Computed values

At the r2SCAN+rVV10 level, ordered W0.5Mo0.5O2 in Cm (P = 4 GPa) (remark: doubtful) shows a CBM effective mass of 0.64 m₀.
According to PET-OMat-S (machine-learned potential), sodium copper tungsten oxide (Na2Cu2WO6) in C2/m has an average volume per atom of 12.9 A^3/atom.